DFT results

GaSe, nanosheet by PBE+D3(BJ) → theoretical smallest direct gap 2.103 eV
LaIrGe in I41md, uniaxially strained by +1.6% along [001] by r²SCAN → density of states within about 0.2 eV of the Fermi level 0.468 states/eV per atom, energy relative to the unstrained cell 2.514 meV/atom, uniaxial stress, positive in tension 1.657 GPa
TiMn3O6 in R3 by DFT-LDA → hole mass (harmonic mean over directions) 1.095 m_e, largest spin moment on one atom 4.438 μB
R8 Ge by AM05 → density of states within about 0.2 eV of the Fermi level 0.123 states/eV per atom
ZnSiN2 in R3m, at 15 GPa by GGA-PBEsol → mean electron effective mass 0.45 m_e
HfNiSi in F-43m, -0.75% biaxial strain in the (001) plane by GGA-PBE → energy relative to the unstrained cell 1.774 meV/atom, mean in-plane stress, positive in tension -2.283 GPa
ZrNi6Ge3Si3 in P-6m2 by GGA-PBEsol → volume 12.6 Å³/atom
MgPd6Au in P4/mmm, +4.5% biaxial strain parallel to (110), zero out-of-plane strain by GGA-PBEsol → mean distance to the nearest neighbour 2.764 Å, shortest distance from Pd to its first shell of neighbours 2.764 Å, longest distance from Pd to its first shell of neighbours 2.888 Å
Li2AgNbO4 in P-6m2, at 8 GPa by GGA-PBEsol → density of states within about 0.2 eV of the Fermi level 0.180 states/eV per atom
Si5GeN8 in Pm, +2% biaxial strain in the (001) plane by GFN1-xTB (tight binding) → volume 11.8 Å³/atom
Zr8N5 in P-4m2 by PET-OMat-S (machine-learned potential) → shear modulus (Hill average) 82.71 GPa, Young's modulus (Hill average) 212.5 GPa, elastic constant C11 305.9 GPa, elastic constant C12 119.2 GPa, elastic constant C13 98.29 GPa, elastic constant C33 247.5 GPa
TiTa2NbCo8 in R3m by GGA-PBEsol → theoretical band gap 0.00 eV